First-principles data

When Si(100)-(2×1) with one H on each dimer atom and adsorbed CO (adsorbed without dissociation, 0.85/nm²) is calculated with HSE06-D3//r²SCAN+rVV10 (remark: not checked against measurements; at best metastable, as a reacted form is lower in r2SCAN+rVV10), the adsorption energy (negative if bound) is -0.20 eV.
We ran rev-vdW-DF2//r²SCAN+rVV10 on WCl5 adsorbed on Si-CH3-terminated a-SiO2 (4.1 Si-CH3 nm⁻²) (adsorbed without dissociation, 0.69/nm²) (remark: not checked against measurements; one small patch, and a learned potential made the glass) and found that its adsorption energy (negative if bound) is -0.45 eV.
When benzotriazole adsorbed on hydroxylated monoclinic HfO2(-111), with 2.3 terminal OH and 2.3 bridging OH per nm² (coverage 0.76 per nm², intact) is calculated with HSE06-D3//r²SCAN+rVV10 (remark: not checked against measurements), the adsorption energy (negative if bound) is -1.77 eV.
We ran HSE06-D3//r²SCAN+rVV10 on InMe3 adsorbed on β-Si3N4(0001) with 6.0 OH and 6.0 NH per nm² (coverage 0.67 per nm², intact) (remark: not checked against measurements; the surface is metastable, as it has a lower form) and found that its adsorption energy (negative if bound) is -0.85 eV.
When CH2ICHO adsorbed on Ru(0001) is calculated with r²SCAN+rVV10//rev-vdW-DF2 (remark: the same calculation in rev-vdW-DF2 missed its lab check; some starts fell apart, so it may be short-lived), the adsorption energy E_ads (negative = bound) is -2.48 eV and the formation energy ΔE_f with respect to gaseous H2O, CH4, HI and H2 is 1.08 eV.
We ran HSE06-D3//r²SCAN+rVV10 on SiCl4 adsorbed on chlorinated α-Al2O3(0001), with 5.1 terminal Cl and 5.1 bridging OH per nm² (coverage 0.73 per nm², intact) (remark: not checked against measurements) and found that its adsorption energy (negative if bound) is -0.32 eV.
We ran rev-vdW-DF2//r²SCAN+rVV10 on octafluorocyclobutane adsorbed on a free monolayer of MoS2 (adsorbed without dissociation, 0.72/nm²) (remark: not checked against measurements) and found that its adsorption energy (negative if bound) is -0.27 eV.
We ran vdW-DF2 on CH2 on clean Ir(111) (adsorbed without dissociation, 0.98/nm²) (remark: the same calculation in r2SCAN+rVV10 missed its lab check; at best metastable, as a reacted form is lower in r2SCAN+rVV10) and found that its adsorption energy (negative if bound) is -3.76 eV.
We ran rev-vdW-DF2//r²SCAN+rVV10 on tBuNH2 adsorbed on bare Ge(100), with buckled dimers (p(2×2)) (coverage 0.78 per nm², intact) (remark: the same calculation in r2SCAN+rVV10 missed its lab check) and found that its adsorption energy (negative if bound) is -1.25 eV.
We ran optB88-vdW//rev-vdW-DF2 on N2H4 on Cp-precovered Mo(110) (2.3 Cp/nm²) (surface cell area 1.75 nm²) (remark: the same calculation in rev-vdW-DF2 missed its lab check on clean surfaces) and found that its adsorption energy E_ads (negative = bound) is -1.27 eV.
When BH2Cl adsorbed on Rh(211) is calculated with r²SCAN+rVV10//rev-vdW-DF2 (remark: the same calculation in rev-vdW-DF2 missed its lab check; the slab's lower magnetic state isn't used), the adsorption energy E_ads (negative = bound) is -2.92 eV and the reaction energy to form it from the gases BH3, HCl and H2 is -3.86 eV.
When AlMe2Cl adsorbed on fluorinated anatase TiO2(001), with 4.7 terminal F per nm² (coverage 0.78 per nm², intact) is calculated with HSE06-D3//r²SCAN+rVV10 (remark: not checked against measurements; the real surface's reconstruction is left out; counts from the monomer, though the vapour can be largely dimers), the adsorption energy (negative if bound) is -1.55 eV.